Relaxed structures from a DFT study of these cases:
- MoO2Cl2 adsorbed on a full inhibitor layer of aniline (bound by aniline → C6H6N* + H*; 2.7 per nm²) on bare NiSi(010), in the setting Pnma, whose b is the shortest axis
- the reaction MoO2Cl2 → MoOCl2* + O* at a full inhibitor layer of aniline (bound by aniline → C6H6N* + H*; 2.7 per nm²) on bare NiSi(010), in the setting Pnma, whose b is the shortest axis
- MoO2Cl2 adsorbed on a full inhibitor layer of aniline (bound by aniline → C6H6N* + H*; 2.7 per nm²), less one molecule per cell, on bare NiSi(010), in the setting Pnma, whose b is the shortest axis
- the reaction MoO2Cl2 → MoOCl2* + O* at a full inhibitor layer of aniline (bound by aniline → C6H6N* + H*; 2.7 per nm²), less one molecule per cell, on bare NiSi(010), in the setting Pnma, whose b is the shortest axis

They can include metastable forms and reference structures, such as a clean host or a free molecule. Learned potentials proposed many of the starting structures, and made any amorphous part.

A slab (C12Cl2H14MoN2Ni40O2Si40), relaxed in r2SCAN+rVV10 with the first 32 atoms held:
113
Lattice="10.1792 0 0 0 11.0949 0 0 0 25" pbc="T T F"
Si 4.181 0.468 6
Si 9.271 0.468 6
Si 1.636 2.305 6
Si 6.726 2.305 6
Ni 5.048 3.819 6
Ni 10.138 3.819 6
Ni 2.503 4.502 6
Ni 7.593 4.502 6
Si 4.181 6.016 6
Si 9.271 6.016 6
Si 1.636 7.853 6
Si 6.726 7.853 6
Ni 5.048 9.367 6
Ni 10.138 9.367 6
Ni 2.503 10.049 6
Ni 7.593 10.049 6
Ni 2.586 1.045 7.674
Ni 7.676 1.045 7.674
Ni 0.041 1.728 7.674
Ni 5.131 1.728 7.674
Si 3.453 3.242 7.674
Si 8.543 3.242 7.674
Si 0.908 5.079 7.674
Si 5.998 5.079 7.674
Ni 2.586 6.593 7.674
Ni 7.676 6.593 7.674
Ni 0.041 7.276 7.674
Ni 5.131 7.276 7.674
Si 3.453 8.79 7.674
Si 8.543 8.79 7.674
Si 0.908 10.626 7.674
Si 5.998 10.626 7.674
Si 4.176 0.416 9.294
Si 9.291 0.372 9.28
Si 1.65 2.357 9.299
Si 6.688 2.38 9.268
Ni 10.132 3.845 9.348
Ni 5.027 3.861 9.346
Ni 2.506 4.533 9.336
Si 1.652 7.85 9.343
Ni 5.027 9.326 9.325
Ni 10.133 9.315 9.321
Ni 7.575 4.546 9.362
Si 4.201 6.043 9.357
Si 9.253 6.055 9.364
Si 6.734 7.81 9.386
Ni 2.487 10.022 9.352
Ni 7.565 9.993 9.379
Ni 7.646 1.016 10.765
Ni 2.582 1.036 10.903
Ni 0.059 1.675 10.887
Ni 5.139 1.708 10.938
Si 8.554 3.165 10.907
Si 3.485 3.207 10.98
Si 0.908 5.142 11.019
Ni 2.607 6.621 11.001
Si 0.881 10.598 11.018
Si 5.885 10.635 10.997
Si 5.987 5.123 11.112
Ni 0.066 7.27 11.069
Ni 5.137 7.287 11.072
Si 3.484 8.823 11.127
Si 8.578 8.76 11.071
Ni 7.707 6.624 11.156
Ni 10.126 3.716 12.396
Ni 2.433 4.422 12.446
Ni 7.515 10.129 12.404
Si 9.178 0.531 12.525
Si 6.852 2.289 12.492
Ni 7.643 4.408 12.461
Si 1.697 2.28 12.6
Ni 5.04 3.767 12.59
Si 4.117 5.908 12.628
Si 1.64 7.965 12.625
Ni 2.414 10.103 12.587
Si 4.07 0.569 12.66
Si 6.642 7.948 12.734
Ni 4.994 9.532 12.708
Ni 10.054 9.456 12.665
Si 9.358 5.91 12.752
H 4.07 6.404 14.03
H 1.933 7.403 13.973
O 4.603 3.008 14.35
H 7.403 5.353 14.399
H 8.467 8.837 14.406
C 6.404 7.266 14.495
N 9.482 8.801 14.532
C 9.764 6.336 14.571
N 4.939 9.211 14.705
Cl 2.079 10.733 14.832
H 10 4.223 14.919
Mo 3.714 1.673 15.015
C 6.763 6.01 14.991
H 3.964 9.293 15.001
H 9.725 9.593 15.123
H 5.375 10.052 15.095
C 9.827 7.583 15.214
C 5.511 8.012 15.274
C 10.049 5.214 15.368
O 4.814 0.734 15.913
C 6.289 5.527 16.202
Cl 2.058 2.58 16.335
H 6.565 4.532 16.528
C 5.049 7.561 16.503
C 0.021 7.695 16.548
C 0.209 5.316 16.708
C 5.443 6.314 16.972
H 0.07 8.678 17.002
H 4.348 8.169 17.065
H 0.409 4.422 17.282
C 0.302 6.566 17.301
H 5.063 5.947 17.918
H 0.576 6.665 18.344

A slab (C12Cl2H14MoN2Ni40O2Si40), relaxed in r2SCAN+rVV10 with the first 32 atoms held:
113
Lattice="10.1792 0 0 0 11.0949 0 0 0 25" pbc="T T F"
Si 4.181 0.468 6
Si 9.271 0.468 6
Si 1.636 2.305 6
Si 6.726 2.305 6
Ni 5.048 3.819 6
Ni 10.138 3.819 6
Ni 2.503 4.502 6
Ni 7.593 4.502 6
Si 4.181 6.016 6
Si 9.271 6.016 6
Si 1.636 7.853 6
Si 6.726 7.853 6
Ni 5.048 9.367 6
Ni 10.138 9.367 6
Ni 2.503 10.049 6
Ni 7.593 10.049 6
Ni 2.586 1.045 7.674
Ni 7.676 1.045 7.674
Ni 0.041 1.728 7.674
Ni 5.131 1.728 7.674
Si 3.453 3.242 7.674
Si 8.543 3.242 7.674
Si 0.908 5.079 7.674
Si 5.998 5.079 7.674
Ni 2.586 6.593 7.674
Ni 7.676 6.593 7.674
Ni 0.041 7.276 7.674
Ni 5.131 7.276 7.674
Si 3.453 8.79 7.674
Si 8.543 8.79 7.674
Si 0.908 10.626 7.674
Si 5.998 10.626 7.674
Si 4.196 0.324 9.218
Si 6.747 2.416 9.235
Si 1.575 2.454 9.222
Si 9.266 0.352 9.255
Ni 5.042 3.888 9.349
Ni 2.503 4.585 9.339
Ni 5.051 9.273 9.313
Ni 10.124 9.29 9.326
Ni 10.082 3.906 9.39
Ni 7.564 4.578 9.363
Si 4.217 6.062 9.379
Si 9.237 6.108 9.412
Si 6.746 7.739 9.447
Si 1.653 7.811 9.365
Ni 2.479 9.968 9.373
Ni 7.564 9.951 9.393
Ni 2.54 1.05 10.602
Ni 5.117 1.742 10.716
Ni 7.682 1.027 10.781
Ni 0.001 1.67 10.863
Si 3.44 3.198 10.907
Si 8.476 3.207 10.975
Si 0.815 10.626 10.958
Si 5.892 10.662 10.951
Si 0.947 5.184 11.06
Ni 2.649 6.649 11.084
Ni 5.153 7.205 11.147
Ni 0.099 7.3 11.126
Si 8.564 8.732 11.128
Si 3.612 8.867 11.151
Si 6.067 4.958 11.264
Ni 7.683 6.586 11.318
Ni 0.02 3.676 12.302
Si 6.659 2.115 12.388
Ni 7.508 10.169 12.366
Ni 2.457 10.354 12.389
Si 4.049 0.842 12.489
Si 1.707 2.101 12.472
Ni 2.443 4.299 12.492
Si 9.224 0.528 12.628
Si 1.753 8.163 12.646
Ni 4.902 3.503 12.658
Si 4.139 5.756 12.69
Ni 10.081 9.501 12.676
Ni 7.652 4.224 12.801
Si 9.404 5.831 12.789
Si 6.549 8.118 12.797
Ni 4.953 9.813 12.775
H 2.249 7.632 13.951
O 8.959 1.31 14.063
H 4.329 6.267 14.077
H 8.504 8.542 14.371
C 10.116 6.337 14.492
N 9.494 8.735 14.525
Mo 7.384 2.309 14.65
O 8.025 3.927 14.735
H 0.633 4.315 14.712
C 6.382 7.702 14.654
H 7.64 5.971 14.788
N 4.843 9.612 14.763
H 3.866 9.655 15.044
Cl 5.062 2.988 15.088
C 0.651 5.314 15.141
C 10.134 7.598 15.119
H 5.28 10.471 15.115
H 9.517 9.524 15.166
C 6.959 6.615 15.316
C 5.485 8.479 15.398
Cl 7.096 0.636 16.305
C 1.388 5.525 16.297
C 0.666 7.81 16.297
C 6.654 6.301 16.632
H 1.947 4.708 16.737
C 5.172 8.182 16.716
H 0.657 8.798 16.747
C 1.396 6.785 16.879
H 7.112 5.432 17.088
C 5.751 7.083 17.338
H 4.469 8.813 17.25
H 1.959 6.97 17.786
H 5.497 6.845 18.364

A slab (C12Cl2H14MoN2Ni40O2Si40, net moment 1 μB), relaxed in r2SCAN+rVV10 with the first 32 atoms held:
113
Lattice="10.1792 0 0 0 11.0949 0 0 0 25" pbc="T T F"
Si 4.181 0.468 6
Si 9.271 0.468 6
Si 1.636 2.305 6
Si 6.726 2.305 6
Ni 5.048 3.819 6
Ni 10.138 3.819 6
Ni 2.503 4.502 6
Ni 7.593 4.502 6
Si 4.181 6.016 6
Si 9.271 6.016 6
Si 1.636 7.853 6
Si 6.726 7.853 6
Ni 5.048 9.367 6
Ni 10.138 9.367 6
Ni 2.503 10.049 6
Ni 7.593 10.049 6
Ni 2.586 1.045 7.674
Ni 7.676 1.045 7.674
Ni 0.041 1.728 7.674
Ni 5.131 1.728 7.674
Si 3.453 3.242 7.674
Si 8.543 3.242 7.674
Si 0.908 5.079 7.674
Si 5.998 5.079 7.674
Ni 2.586 6.593 7.674
Ni 7.676 6.593 7.674
Ni 0.041 7.276 7.674
Ni 5.131 7.276 7.674
Si 3.453 8.79 7.674
Si 8.543 8.79 7.674
Si 0.908 10.626 7.674
Si 5.998 10.626 7.674
Si 4.198 0.324 9.218
Si 6.749 2.412 9.24
Si 1.575 2.454 9.221
Si 9.262 0.357 9.259
Ni 5.044 3.887 9.348
Ni 2.503 4.586 9.337
Ni 5.052 9.274 9.312
Ni 10.123 9.292 9.324
Ni 10.08 3.901 9.387
Ni 7.563 4.575 9.363
Si 4.218 6.062 9.38
Si 9.236 6.104 9.412
Si 6.746 7.739 9.448
Si 1.652 7.812 9.365
Ni 2.479 9.969 9.372
Ni 7.564 9.953 9.391
Ni 2.542 1.048 10.599
Ni 5.119 1.738 10.718
Ni 7.679 1.03 10.798
Ni 0.003 1.67 10.865
Si 3.441 3.197 10.9
Si 8.475 3.205 10.981
Si 0.815 10.626 10.956
Si 5.893 10.659 10.953
Si 0.941 5.183 11.057
Ni 2.646 6.65 11.08
Ni 5.152 7.207 11.146
Ni 0.098 7.297 11.122
Si 8.565 8.731 11.123
Si 3.61 8.867 11.15
Si 6.069 4.964 11.266
Ni 7.685 6.588 11.317
Ni 0.018 3.676 12.306
Si 6.654 2.126 12.411
Ni 7.509 10.161 12.366
Ni 2.453 10.352 12.388
Si 4.049 0.835 12.487
Si 1.715 2.111 12.466
Ni 2.439 4.303 12.482
Si 9.224 0.524 12.625
Ni 4.891 3.514 12.638
Si 1.752 8.16 12.646
Si 4.135 5.758 12.689
Ni 10.081 9.495 12.667
Ni 7.653 4.232 12.799
Si 9.403 5.831 12.794
Si 6.551 8.111 12.797
Ni 4.953 9.808 12.775
H 2.248 7.627 13.949
O 8.991 1.258 14.08
H 4.319 6.27 14.076
H 8.497 8.547 14.365
C 10.114 6.345 14.495
N 9.487 8.742 14.518
Mo 7.43 2.286 14.697
H 0.641 4.327 14.718
C 6.378 7.687 14.651
O 8.074 3.9 14.751
H 7.624 5.946 14.781
N 4.856 9.611 14.765
Cl 5.097 2.995 15.063
C 0.656 5.328 15.144
C 10.129 7.609 15.116
H 3.882 9.671 15.054
H 5.311 10.462 15.114
H 9.51 9.537 15.154
C 6.943 6.591 15.308
C 5.483 8.467 15.395
C 1.396 5.547 16.297
C 0.664 7.828 16.292
Cl 7.114 0.623 16.357
C 6.622 6.267 16.618
H 1.962 4.734 16.736
C 5.153 8.158 16.706
H 0.651 8.818 16.738
C 1.401 6.81 16.874
H 7.069 5.39 17.071
H 4.451 8.79 17.241
C 5.718 7.049 17.323
H 1.967 7 17.779
H 5.451 6.803 18.344

A slab (C12Cl2H14MoN2Ni40O2Si40), relaxed in r2SCAN+rVV10 with the first 32 atoms held:
113
Lattice="10.1792 0 0 0 11.0949 0 0 0 25" pbc="T T F"
Si 4.181 0.468 6
Si 9.271 0.468 6
Si 1.636 2.305 6
Si 6.726 2.305 6
Ni 5.048 3.819 6
Ni 10.138 3.819 6
Ni 2.503 4.502 6
Ni 7.593 4.502 6
Si 4.181 6.016 6
Si 9.271 6.016 6
Si 1.636 7.853 6
Si 6.726 7.853 6
Ni 5.048 9.367 6
Ni 10.138 9.367 6
Ni 2.503 10.049 6
Ni 7.593 10.049 6
Ni 2.586 1.045 7.674
Ni 7.676 1.045 7.674
Ni 0.041 1.728 7.674
Ni 5.131 1.728 7.674
Si 3.453 3.242 7.674
Si 8.543 3.242 7.674
Si 0.908 5.079 7.674
Si 5.998 5.079 7.674
Ni 2.586 6.593 7.674
Ni 7.676 6.593 7.674
Ni 0.041 7.276 7.674
Ni 5.131 7.276 7.674
Si 3.453 8.79 7.674
Si 8.543 8.79 7.674
Si 0.908 10.626 7.674
Si 5.998 10.626 7.674
Si 6.721 2.502 9.148
Si 4.148 0.288 9.212
Si 9.309 0.318 9.237
Si 1.577 2.43 9.241
Ni 2.495 4.581 9.341
Ni 5.058 9.259 9.317
Ni 10.129 9.274 9.33
Ni 5.027 3.928 9.371
Ni 10.084 3.908 9.384
Ni 7.568 4.614 9.357
Si 4.205 6.082 9.379
Si 9.249 6.12 9.416
Si 1.656 7.786 9.388
Si 6.764 7.75 9.434
Ni 2.461 9.948 9.404
Ni 7.572 9.94 9.376
Ni 7.624 1.046 10.514
Ni 5.125 1.716 10.572
Ni 2.512 1.057 10.707
Ni 10.164 1.662 10.838
Si 8.435 3.146 10.927
Si 3.426 3.164 10.87
Si 5.94 10.657 10.935
Si 0.772 10.621 10.998
Si 0.939 5.18 11.07
Ni 2.667 6.605 11.104
Ni 0.076 7.308 11.131
Ni 5.197 7.192 11.154
Si 3.624 8.798 11.151
Si 8.581 8.857 11.191
Si 6.165 4.975 11.28
Ni 7.71 6.676 11.31
Ni 10.112 3.675 12.256
Ni 2.532 10.291 12.324
Si 4.128 0.872 12.449
Si 6.701 1.862 12.379
Ni 4.993 3.406 12.45
Si 1.599 2.111 12.537
Ni 2.431 4.234 12.493
Ni 7.603 10.433 12.457
Si 1.753 8.155 12.647
Si 4.186 5.646 12.675
Ni 10.086 9.515 12.742
Ni 5 9.81 12.738
Ni 7.641 4.044 12.824
Si 9.367 5.813 12.775
Si 6.615 8.21 12.777
Si 9.602 0.736 13.007
O 0.927 1.173 13.752
H 2.229 7.594 13.947
H 4.362 6.168 14.06
H 8.517 8.517 14.403
Mo 7.801 1.933 14.548
C 10.094 6.281 14.482
C 6.398 7.652 14.591
N 9.512 8.692 14.551
O 8.175 3.615 14.72
H 0.574 4.242 14.683
H 7.645 5.9 14.675
N 4.781 9.493 14.7
H 3.789 9.493 14.932
C 0.604 5.236 15.122
C 10.13 7.533 15.125
H 5.162 10.365 15.09
C 6.922 6.505 15.198
H 9.548 9.475 15.205
C 5.419 8.349 15.312
Cl 5.843 1.323 15.718
Cl 9.032 0.588 16.071
C 1.323 5.415 16.295
C 0.65 7.715 16.316
C 6.501 6.07 16.446
C 4.991 7.93 16.564
H 1.847 4.575 16.736
H 0.652 8.698 16.778
H 6.918 5.159 16.858
C 1.347 6.666 16.896
C 5.531 6.785 17.136
H 4.221 8.494 17.079
H 1.893 6.825 17.818
H 5.187 6.451 18.107

A slab (C12Cl2H14MoN2Ni40O2Si40, net moment 1 μB), relaxed in r2SCAN+rVV10 with the first 32 atoms held:
113
Lattice="10.1792 0 0 0 11.0949 0 0 0 25" pbc="T T F"
Si 4.181 0.468 6
Si 9.271 0.468 6
Si 1.636 2.305 6
Si 6.726 2.305 6
Ni 5.048 3.819 6
Ni 10.138 3.819 6
Ni 2.503 4.502 6
Ni 7.593 4.502 6
Si 4.181 6.016 6
Si 9.271 6.016 6
Si 1.636 7.853 6
Si 6.726 7.853 6
Ni 5.048 9.367 6
Ni 10.138 9.367 6
Ni 2.503 10.049 6
Ni 7.593 10.049 6
Ni 2.586 1.045 7.674
Ni 7.676 1.045 7.674
Ni 0.041 1.728 7.674
Ni 5.131 1.728 7.674
Si 3.453 3.242 7.674
Si 8.543 3.242 7.674
Si 0.908 5.079 7.674
Si 5.998 5.079 7.674
Ni 2.586 6.593 7.674
Ni 7.676 6.593 7.674
Ni 0.041 7.276 7.674
Ni 5.131 7.276 7.674
Si 3.453 8.79 7.674
Si 8.543 8.79 7.674
Si 0.908 10.626 7.674
Si 5.998 10.626 7.674
Si 4.149 0.29 9.214
Si 9.307 0.318 9.236
Si 1.579 2.429 9.242
Si 6.723 2.498 9.154
Ni 2.493 4.582 9.337
Ni 5.059 9.26 9.316
Ni 10.128 9.274 9.33
Ni 5.027 3.925 9.367
Ni 10.084 3.905 9.381
Ni 7.568 4.612 9.357
Si 4.206 6.081 9.379
Si 9.249 6.117 9.416
Si 6.764 7.75 9.436
Si 1.656 7.786 9.388
Ni 2.462 9.949 9.402
Ni 7.572 9.941 9.377
Ni 7.627 1.046 10.526
Ni 5.124 1.717 10.576
Ni 2.516 1.059 10.713
Ni 10.168 1.663 10.836
Si 8.437 3.147 10.932
Si 3.422 3.165 10.863
Si 5.941 10.656 10.938
Si 0.778 10.62 10.994
Si 0.936 5.177 11.069
Ni 2.665 6.604 11.102
Ni 0.076 7.305 11.13
Si 3.623 8.798 11.148
Ni 5.194 7.193 11.152
Si 8.577 8.851 11.19
Si 6.159 4.975 11.277
Ni 7.707 6.673 11.312
Ni 10.113 3.673 12.26
Ni 2.535 10.29 12.323
Si 6.69 1.871 12.39
Ni 4.977 3.414 12.447
Si 4.138 0.865 12.454
Si 1.6 2.113 12.543
Ni 2.431 4.235 12.49
Ni 7.605 10.43 12.458
Si 1.757 8.153 12.645
Si 4.183 5.65 12.675
Ni 10.089 9.507 12.734
Ni 5 9.802 12.738
Ni 7.634 4.055 12.817
Si 9.363 5.808 12.776
Si 6.615 8.204 12.778
Si 9.606 0.719 12.98
O 0.912 1.179 13.753
H 2.233 7.593 13.946
H 4.363 6.172 14.059
H 8.518 8.504 14.391
C 10.103 6.279 14.477
N 9.512 8.685 14.541
Mo 7.838 1.913 14.579
C 6.403 7.649 14.594
O 8.184 3.603 14.718
H 0.607 4.247 14.673
H 7.651 5.898 14.683
N 4.787 9.492 14.702
H 3.796 9.489 14.933
C 0.631 5.242 15.112
C 10.137 7.533 15.117
H 5.165 10.368 15.088
C 6.931 6.507 15.206
H 9.541 9.47 15.195
C 5.43 8.352 15.318
Cl 5.803 1.373 15.664
Cl 8.979 0.507 16.105
C 1.363 5.43 16.275
C 0.665 7.723 16.302
C 6.52 6.082 16.461
C 5.011 7.942 16.575
H 1.908 4.6 16.708
H 0.663 8.707 16.761
H 6.942 5.176 16.878
C 1.379 6.682 16.876
H 4.244 8.511 17.092
C 5.555 6.803 17.153
H 1.933 6.847 17.791
H 5.218 6.476 18.129

A slab (C12Cl2H14MoN2Ni40O2Si40), relaxed in r2SCAN+rVV10 with the first 32 atoms held:
113
Lattice="10.1792 0 0 0 11.0949 0 0 0 25" pbc="T T F"
Si 4.181 0.468 6
Si 9.271 0.468 6
Si 1.636 2.305 6
Si 6.726 2.305 6
Ni 5.048 3.819 6
Ni 10.138 3.819 6
Ni 2.503 4.502 6
Ni 7.593 4.502 6
Si 4.181 6.016 6
Si 9.271 6.016 6
Si 1.636 7.853 6
Si 6.726 7.853 6
Ni 5.048 9.367 6
Ni 10.138 9.367 6
Ni 2.503 10.049 6
Ni 7.593 10.049 6
Ni 2.586 1.045 7.674
Ni 7.676 1.045 7.674
Ni 0.041 1.728 7.674
Ni 5.131 1.728 7.674
Si 3.453 3.242 7.674
Si 8.543 3.242 7.674
Si 0.908 5.079 7.674
Si 5.998 5.079 7.674
Ni 2.586 6.593 7.674
Ni 7.676 6.593 7.674
Ni 0.041 7.276 7.674
Ni 5.131 7.276 7.674
Si 3.453 8.79 7.674
Si 8.543 8.79 7.674
Si 0.908 10.626 7.674
Si 5.998 10.626 7.674
Si 4.167 0.422 9.299
Si 9.265 0.437 9.328
Si 1.615 2.309 9.32
Si 6.721 2.321 9.328
Ni 10.127 3.826 9.348
Ni 2.497 4.515 9.341
Si 4.192 6.035 9.347
Si 1.643 7.859 9.337
Ni 5.031 9.333 9.32
Ni 10.134 9.345 9.324
Ni 5.04 3.842 9.376
Ni 7.586 4.527 9.357
Si 9.259 6.045 9.354
Si 6.736 7.823 9.373
Ni 2.483 10.034 9.374
Ni 7.581 10.029 9.371
Ni 5.111 1.699 10.94
Si 8.551 3.175 10.941
Ni 2.581 1.034 10.973
Ni 7.656 1.036 11.007
Ni 0.041 1.665 11.011
Si 3.412 3.172 10.959
Si 0.902 5.161 10.985
Si 6.005 5.187 11.031
Ni 2.611 6.617 10.995
Ni 0.078 7.276 11.047
Si 8.58 8.749 11.019
Si 0.87 10.601 11.037
Si 5.946 10.618 10.977
Ni 7.727 6.635 11.131
Ni 5.138 7.293 11.058
Si 3.47 8.805 11.095
Ni 4.994 3.809 12.374
Ni 10.087 3.822 12.38
Ni 2.425 4.445 12.439
Ni 7.607 4.488 12.433
Ni 7.517 10.023 12.418
Si 6.722 2.44 12.498
Si 9.211 0.395 12.618
Si 4.261 0.464 12.609
Si 1.582 2.353 12.604
Si 4.13 5.906 12.636
Si 1.669 7.958 12.608
Ni 5.017 9.442 12.634
Ni 10.058 9.371 12.619
Ni 2.445 10.136 12.602
Si 6.665 7.886 12.741
Si 9.358 5.962 12.752
H 4.118 6.448 14.021
H 2.01 7.452 13.966
O 4.342 1.013 14.201
H 8.532 8.832 14.444
Mo 2.457 1.124 14.512
H 7.457 5.406 14.533
C 6.424 7.298 14.537
N 9.55 8.806 14.535
O 1.972 10.542 14.493
C 9.826 6.355 14.565
Cl 9.372 1.105 14.676
N 4.915 9.225 14.665
H 10.085 4.241 14.885
H 3.933 9.262 14.934
H 5.318 10.104 14.991
C 6.836 6.091 15.108
H 9.813 9.615 15.094
C 9.934 7.599 15.205
C 10.173 5.23 15.331
C 5.542 8.079 15.296
Cl 2.376 2.43 16.388
C 6.434 5.696 16.376
C 0.239 7.71 16.505
C 0.45 5.329 16.638
C 5.143 7.709 16.573
H 6.762 4.741 16.769
H 0.326 8.696 16.952
C 5.598 6.517 17.122
H 4.446 8.337 17.119
H 0.704 4.432 17.185
C 0.59 6.579 17.224
H 5.276 6.218 18.112
H 0.958 6.674 18.239
